[DFT (r2SCAN)] BeSiP2 (space group #115): B0 = 102 GPa
[r²SCAN+U+rVV10] Ni2TiO4 (space group #227): B0 = 201 GPa
[r²SCAN+U] CdNiPtO4 (space group P4122): B0 = 170 GPa
[DFT (r2SCAN)] Re8CuAl5 (space group #99): B0 = 255 GPa